Simulation summary

r²SCAN+D3(BJ) gives ordered HfS₁.₂Se₀.₈ [C2/m] a lattice constant a of 13.59 Å, a lattice constant b of 3.680 Å, a lattice constant c of 14.18 Å, a density of 6.565 g/cm³, a mean distance to the nearest neighbour of 2.566 Å and a β of the conventional cell of 91.77 °. DFT (r2SCAN) gives substitutional gallium on the aluminum site (Ga_Al) (next to 9 Al and 3 Ni) in AlNi [P3̄m1] (1/27 substitution) (remark: doubtful: the cells may be in different spin or electronic states, so their differences needn't come from the stated change) a net spin moment of the cell of 12.1 μB. DFT (r2SCAN) predicts that a neutral scandium vacancy (V_Sc) in AlGaScZn [Pmmm] (32-atom host supercell) has a mean outward shift of the defect site's first shell of neighbours of -0.103 Å and a largest shift of a host atom of 0.123 Å. GAM predicts that a neutral platinum vacancy (V_Pt) (site 2 of 5) in PdPt₁₄Ru [P4/mmm] (32-atom cell, μi = μi(pure element)) (remark: doubtful: it includes the strain energy of another functional's geometry) has a formation energy of 1.24 eV. MS-B86bl gives a neutral ytterbium vacancy (V_Yb) in Pd₂Si₂Yb [I4/mmm] (25-atom host supercell) a density of states within about 0.4 eV of the Fermi level of 0.507 states/eV per atom. DFT (LDA) predicts that substitutional bismuth on the tellurium site (Bi_Te) (site 6 of 8) in ordered Cd₀.₃₇₅Hg₀.₆₂₅Te [Cm] (1/16 substitution) (remark: doubtful) has a net spin moment of the cell of 0.001 μB and a largest spin moment on one atom of 0.000 μB. HSE12 gives the (001) FOV surface [P4₁2₁2] (film 7.6 angstroms in thickness) a net magnetic moment of 0.67 μB/atom. DFT (r2SCAN) gives a neutral barium vacancy (V_Ba) (14-fold site) in AuBa₃ [Cmcm] (24-atom host supercell) a density of states within about 0.4 eV of the Fermi level of 1.191 states/eV per atom. r²SCAN+D3(BJ) predicts that a neutral tellurium vacancy (V_Te) (site 2 of 5) in Hf₂Pt₃Se₅Te₅ [P1] (30-atom host supercell) has a density of states within about 0.4 eV of the Fermi level of 0.180 states/eV per atom. hybrid DFT (HSE06) gives a sheet of Sb3AsS6 (remark: doubtful) an electron affinity of 4.26 eV. PET-OMat-S (machine-learned potential) predicts that substitutional bismuth on the tellurium site (Bi_Te) in Hf₃S₃Se₂Te [P3m1] (1/4 substitution) (remark: doubtful: it includes the strain energy of another functional's geometry) has a substitution energy of 1.30 eV. DFT (r2SCAN) predicts that the (0001) GaNi₆Zn₈ surface [R3̄] (film 9.7 angstroms in thickness) has a surface energy of 1.46 J/m2. vdW-DF-C09 predicts that ordered LaSi₀.₈₇₅Ge₀.₁₂₅ [Cm] (remark: doubtful: it includes the strain energy of another functional's geometry) has a formation energy of -0.77 eV/atom. DFT (r2SCAN) gives the (010) As₄MoV surface [Cm] (film 4.9 angstroms in thickness) a surface energy of 1.53 J/m2. DFT (PBEsol) gives Ru₂Ti₃W [P4/mmm] a formation energy of -0.50 eV/atom. rMS-RPBEl predicts that GeIrSi₂Sr [Fmm2] has a density of states within about 0.4 eV of the Fermi level of 0.364 states/eV per atom.